Simulation summary

compound & space group & method & result & experimental value \\
\hline
Rh5Zn2Sn & I4/mmm & DFT (r2SCAN) & Drude plasma frequency 3.65 eV; r.m.s. Fermi speed 3.83 ×10⁵ m/s; resistivity–mean free path product (ρλ) 15.2 ×10⁻¹⁶ Ω m²; minimum plasma frequency 3.30 eV; largest principal plasma frequency 3.81 eV; ρλ along the most favorable axis 14.8 ×10⁻¹⁶ Ω m² & - \\
trigonal tantalum vanadium carbide (TaVC) & P3m1 & DFT (r2SCAN) & heat of formation -0.58 eV per atom & - \\
TlMo6S8 & R-3 & DFT (r2SCAN) & bandgap calculated with spin–orbit coupling (SOC) 0.00 eV & band gap 0 eV (Mo6PbS8 type, a metal, no gap) \\
C12H18BaN8O10 & C2 & r2SCAN+rVV10 & band gap pressure coefficient -128 meV/GPa; computed volume deformation potential of the band gap aV 3.21 eV; computed direct-gap volume deformation potential aV 3.22 eV; incompressibility K 25.0 GPa & - \\
SnSi7N10 & Pc & DFT (r2SCAN) & nitrogen 2p occupation number per atom 4.6; centroid of the occupied N 2p PDOS (E_VBM = 0) -3.97 eV & - \\
trigonal C7H8MnO7 & P3221 & r2SCAN+rVV10 & shear modulus 10.6 GPa; Young's modulus 28.7 GPa; Poisson's ratio σ 0.35; ρ_calc 1.71 g cm⁻³; incompressibility K 30.7 GPa; universal elastic anisotropy (AU) 1.0 & - \\
monoclinic rubidium yttrium uranium selenide (Rb3YU2Se6) & C2/m & r2SCAN+rVV10 & largest magnetic moment from the spin density integrated over an atomic sphere 2.68 Bohr magnetons & - \\
hexagonal As2SiTi6 & P-62m & DFT (r2SCAN) & mean atoms-in-molecules (AIM) charge on Ti 1.05 e; mean atoms-in-molecules (AIM) charge on Si -2.40 e; mean atoms-in-molecules (AIM) charge on As -1.95 e & - \\
rhombohedral holmium scandium oxide (Ho3ScO6) & R-3 & DFT (r2SCAN) & effective mass of conduction electrons within the a–b plane 0.59 mₑ; electron effective mass along c 0.50 mₑ & - \\
rhombohedral francium manganese bromide (Fr3Mn2Br8) & R-3m & r2SCAN+U+rVV10 & DOS at EF with SOC 0.54 per eV per atom & - \\
monoclinic Sr3Rh4Zn2 intermetallic & C2/m & DFT (r2SCAN) & incompressibility 75 GPa & - \\
monoclinic palladium copper boride (Pd4Cu2B) & C2/m & DFT (r2SCAN) & Drude plasma frequency 5.75 eV; r.m.s. Fermi speed 7.21 ×10⁵ m/s; resistivity–mean free path product (ρλ) 11.4 ×10⁻¹⁶ Ω m²; minimum plasma frequency 5.58 eV; largest principal plasma frequency 5.95 eV; ρλ along the most favorable axis 11.1 ×10⁻¹⁶ Ω m² & - \\
monoclinic thallium copper vanadium sulfide (Tl3Cu3V2S8) & C2 & DFT (r2SCAN) & mean atoms-in-molecules (AIM) charge on Tl 0.70 e; mean atoms-in-molecules (AIM) charge on Cu 0.52 e; mean atoms-in-molecules (AIM) charge on V 1.54 e; mean atoms-in-molecules (AIM) charge on S -0.84 e & - \\
tetragonal Sc2Ag3 intermetallic & I4/mmm & DFT (r2SCAN) & heat of formation -0.26 eV per atom & - \\
orthorhombic gold aluminum silicide (Au8Al2Si) & Immm & DFT (r2SCAN) & interband ε2 at 0.5 eV 73; interband ε2 at 0.75 eV 63; interband ε2 at 1 eV 40; interband ε2 at 1.25 eV 27; interband ε2 at 1.5 eV 21; interband ε2 at 2 eV 18 & - \\
Ba(AsF6)(BF4) & Pnma & DFT (r2SCAN) & b-axis hole mass mh,b 18 mₑ & - \\